K$_5$As$_4$ (potassium arsenide) in C2/m, no. 12; DFT-PBEsol; magnetic moment 0.00 μB per atom